formula, space group, system, functional, result
PtAu5Ag4, "P4/mmm, tetragonal", -, PET-OMat-S (machine-learned potential), polycrystalline shear modulus in the Voigt-Reuss-Hill approximation 24.76 GPa; Young's modulus E in the Hill approximation 69.51 GPa; elastic stiffness constant C11 160.4 GPa; elastic stiffness constant C12 87.45 GPa; elastic stiffness constant C13 112.3 GPa; elastic stiffness constant C33 141.5 GPa
In4GaTe3Se2, "R3m, rhombohedral", "(0 1 0)-oriented surface, 8.4 Å thick", DFT-HSE06, computed bandgap 0.00 eV